DFT results

- amorphous oxide with a metal composition of In:Ga:Zn = 5:1:6, Zn atom (bonded to 5 O at 1.92 to 2.40 Å), defect-free, quenched sample 7: r2SCAN meta-GGA (remark: such values missed their lab check; a learned potential made the glass; the sign means little, as η is near 1) C_Q (e²qQ/h) of ⁶⁷Zn 11.3 MHz, quadrupolar asymmetry 0.98
- amorphous Ga-Zn oxide (Ga:Zn = 1:5), Zn atom (with a share of the trapped electrons; neighbours O at 1.92, 1.94 and 2.01 Å; nearest metal Zn at 2.47 Å; 4.43 Å from the defect) at interstitial H (charge -1; as a hydroxyl; nearest metals Ga at 2.2 Å, Ga at 2.5 Å, Zn at 2.6 Å, Zn at 2.6 Å and Zn at 2.9 Å): r2SCAN meta-GGA (remark: such values missed their lab check; a learned potential made the glass; it may ionize in a larger cell; metals trap two of the electrons, and in HSE06 such forms are almost never as stable as charge +1) C_Q (e²qQ/h) of ⁶⁷Zn -22.8 MHz, quadrupolar asymmetry 0.78
- a-Ga-Zn-O (cation ratio Ga:Zn = 1:1), Zn atom (bonded to 3 O; to 4 O without the defect; 1.81 Å from the defect) at an O vacancy (charge 0; the missing O was bonded to 1 Ga and 2 Zn; nearest metals Ga at 1.4 Å, Zn at 1.5 Å, Zn at 1.8 Å, Ga at 3.3 Å and Ga at 3.4 Å): r2SCAN meta-GGA (remark: such values missed their lab check; a learned potential made the glass; the sign means little, as η is near 1) C_Q (e²qQ/h) of ⁶⁷Zn -24.6 MHz, quadrupolar asymmetry 0.91
- amorphous In-Zn oxide (In:Zn = 1:3), Zn atom (with a share of the trapped electrons; neighbours O at 1.96, 2.06 and 2.08 Å; nearest metal Zn at 2.62 Å; 1.84 Å from the defect) at an O vacancy holding one H (charge -1; as H on metal; the missing O was bonded to 1 In and 3 Zn; nearest metals In at 1.5 Å, Zn at 1.8 Å, Zn at 1.9 Å, Zn at 2.2 Å and In at 3.3 Å): HSE06 on r2SCAN geometries (remark: such values missed their lab check; a learned potential made the glass; it may ionize in a larger cell; metals trap two of the electrons, and in HSE06 such forms are almost never as stable as charge +1) C_Q (e²qQ/h) of ⁶⁷Zn 14.6 MHz, quadrupolar asymmetry 0.75
- amorphous oxide with a metal composition of In:Ga:Zn = 1:3:2, Zn atom (bonded to 4 O; 2.43 Å from the defect) at interstitial H (charge -1; as a hydroxyl; nearest metals Zn at 2.4 Å, Ga at 2.4 Å, In at 2.7 Å, Zn at 2.8 Å and Zn at 2.8 Å): HSE06 on r2SCAN geometries (remark: such values missed their lab check; a learned potential made the glass; metals trap two of the electrons, and in HSE06 such forms are almost never as stable as charge +1) C_Q (e²qQ/h) of ⁶⁷Zn -29.9 MHz
- amorphous Ga-Zn oxide (Ga:Zn = 1:2), Zn atom (bonded to 4 O; 3.11 Å from the defect) at an O vacancy (charge +2; the missing O was bonded to 1 Ga and 3 Zn; nearest metals Ga at 1.8 Å, Zn at 2.2 Å, Zn at 2.3 Å, Zn at 2.3 Å and Zn at 3.1 Å): LAK on r2SCAN geometries (remark: such values missed their lab check; a learned potential made the glass) C_Q (e²qQ/h) of ⁶⁷Zn 17.4 MHz
- amorphous oxide with a metal composition of In:Ga:Zn = 1:3:6, Zn atom (bonded to 4 O at 1.90 to 2.02 Å), defect-free, quenched sample 7: HSE06 on r2SCAN geometries (remark: such values missed their lab check; a learned potential made the glass) C_Q (e²qQ/h) of ⁶⁷Zn -16.0 MHz
- amorphous In-Ga-Zn oxide (In:Ga:Zn = 5:1:3), Zn atom (bonded to 3 O and 1 H; to 4 O without the defect; 1.73 Å from the defect) at an O vacancy holding one H (charge +1; as H on metal; the missing O was bonded to 2 In and 2 Zn; nearest metals Zn at 1.9 Å, Zn at 2.0 Å, In at 2.2 Å, In at 2.4 Å and Ga at 3.3 Å): HSE06 on r2SCAN geometries (remark: such values missed their lab check; a learned potential made the glass) C_Q (e²qQ/h) of ⁶⁷Zn 19.7 MHz
- a-In-Zn-O (cation ratio In:Zn = 1:5), Zn atom (bonded to 5 O at 1.99 to 2.14 Å), defect-free, quenched sample 4: HSE06 on r2SCAN geometries (remark: such values missed their lab check; a learned potential made the glass) C_Q (e²qQ/h) of ⁶⁷Zn -9.0 MHz
- amorphous oxide with a metal composition of In:Ga:Zn = 1:1:2, Zn atom (bonded to 4 O; 3.89 Å from the defect) at an O vacancy holding two H (charge 0; as two H on metals; the missing O was bonded to 1 In, 1 Ga and 2 Zn; nearest metals In at 2.1 Å, Zn at 2.1 Å, Zn at 2.1 Å, Ga at 2.5 Å and Zn at 3.4 Å): HSE06 on r2SCAN geometries (remark: such values missed their lab check; a learned potential made the glass) C_Q (e²qQ/h) of ⁶⁷Zn 23.3 MHz
- amorphous In-Zn oxide (In:Zn = 2:1), Zn atom (bonded to 4 O; 3.85 Å from the defect) at interstitial H (charge -1; as H on metal; nearest metals Zn at 1.7 Å, In at 1.9 Å, Zn at 2.8 Å, Zn at 3.0 Å and Zn at 3.4 Å): HSE06 on r2SCAN geometries (remark: such values missed their lab check; a learned potential made the glass; usually not the lowest form at this charge; includes a lasting rearrangement of the glass) C_Q (e²qQ/h) of ⁶⁷Zn 26.4 MHz
- amorphous oxide with a metal composition of In:Ga:Zn = 2:3:1, Zn atom (bonded to 5 O at 2.03 to 2.14 Å), defect-free, quenched sample 7: r2SCAN meta-GGA (remark: such values missed their lab check; a learned potential made the glass) C_Q (e²qQ/h) of ⁶⁷Zn 9.6 MHz, quadrupolar asymmetry 0.86
- InGaZnO4 (amorphous, quench rate = 3 K/ps), Zn atom (with a share of the trapped electrons; neighbours O at 2.06 and 2.08 Å; nearest metal Zn at 2.53 Å; 1.34 Å from the defect) at an O vacancy with one H 3.4 Å away (charge -1; as H on metal; the missing O was bonded to 2 Ga and 2 Zn; the metals nearest to the vacant site are Zn at 1.3 Å, Zn at 1.6 Å, Ga at 2.3 Å, In at 2.8 Å and Ga at 3.2 Å): r2SCAN meta-GGA (remark: such values missed their lab check; a learned potential made the glass; it may ionize in a larger cell; metals trap two of the electrons, and in HSE06 such forms are almost never as stable as charge +1; the sign means little, as η is near 1) C_Q (e²qQ/h) of ⁶⁷Zn 22.9 MHz, quadrupolar asymmetry 0.92
- a-In-Zn-O (cation ratio In:Zn = 1:2), Zn atom (bonded to 4 O; 3.27 Å from the defect) at an O vacancy holding one H (charge +1; as H on metal; the missing O was bonded to 2 In and 2 Zn; nearest metals Zn at 1.9 Å, In at 2.1 Å, In at 2.2 Å, Zn at 2.7 Å and Zn at 3.4 Å): r2SCAN meta-GGA (remark: such values missed their lab check; a learned potential made the glass; includes a lasting rearrangement of the glass) C_Q (e²qQ/h) of ⁶⁷Zn 13.1 MHz, quadrupolar asymmetry 0.65
- amorphous oxide with a metal composition of In:Ga:Zn = 2:1:3, Zn atom (bonded to 4 O; to 5 O without the defect; 2.53 Å from the defect) at an O vacancy (charge +2; the missing O was bonded to 2 Ga and 2 Zn; nearest metals Ga at 1.9 Å, Zn at 2.4 Å, Ga at 2.4 Å, Zn at 2.5 Å and Zn at 3.6 Å): HSE06 on r2SCAN geometries (remark: such values missed their lab check; a learned potential made the glass; includes a lasting rearrangement of the glass) C_Q (e²qQ/h) of ⁶⁷Zn 25.4 MHz
- amorphous In-Ga-Zn oxide (In:Ga:Zn = 1:1:4), Zn atom (bonded to 4 O; 3.38 Å from the defect) at an O vacancy with one H 2.1 Å away (charge -1; as H on metal; the missing O was bonded to 1 Ga and 2 Zn; the metals nearest to the vacant site are Ga at 1.5 Å, Zn at 1.6 Å, Zn at 1.9 Å, Ga at 3.3 Å and Zn at 3.4 Å): LAK on r2SCAN geometries (remark: such values missed their lab check; a learned potential made the glass; it may ionize in a larger cell; metals trap two of the electrons, and in HSE06 such forms are almost never as stable as charge +1) C_Q (e²qQ/h) of ⁶⁷Zn -19.9 MHz
- amorphous oxide with a metal composition of In:Ga:Zn = 3:1:1, Zn atom (neighbours O at 1.96, 2.01 and 2.03 Å; H at 1.68 Å; nearest metal In at 3.09 Å; 1.68 Å from the defect) at an O vacancy holding one H (charge -1; as H on metal; the missing O was bonded to 2 In and 2 Zn; nearest metals Zn at 1.9 Å, In at 2.2 Å, In at 2.3 Å, Zn at 2.3 Å and Zn at 3.0 Å): LAK on r2SCAN geometries (remark: such values missed their lab check; a learned potential made the glass; it may ionize in a larger cell; metals trap two of the electrons, and in HSE06 such forms are almost never as stable as charge +1; the sign means little, as η is near 1) C_Q (e²qQ/h) of ⁶⁷Zn -17.7 MHz, quadrupolar asymmetry 0.97